First-principles data

compound & system & method & remark & energy of the crystal that it was cut from relative to the bulk monoclinic (P21/c) phase [meV per cation] \\
\hline
a free-standing (001) film of 2 cation layers cut from polar orthorhombic (Pca21) Hf0.5Zr0.5O2 & polar axis c, Hf and Zr in alternate planes, with 1 × (OH⁻ added on the positive face and H⁺ added on the negative face) per 26 Å² cell & r²SCAN+rVV10 & not checked against measurements & 39.3 \\
T-phase (P42/nmc) ZrO$_{2}$ (001) film with 6 layers of metal ions and vacuum on both sides & 1 O removed from each face of the 26 Å² slab cell with 2 F added for each one, indexed using cell edges of 3.6, 3.6 and 5.2 Å & HSE06 on r²SCAN+rVV10 geometries & not checked against measurements & 95.3 \\
freestanding HfO$_{2}$ membrane with (101) faces and 8 cation layers, derived from the polar oIII polymorph (Pca2_1) & P ∥ c, 3 NH$_{3}$(ads) per face, 36 Å² cell & PBEsol on r²SCAN+rVV10 geometries & not checked against measurements & 60.0 \\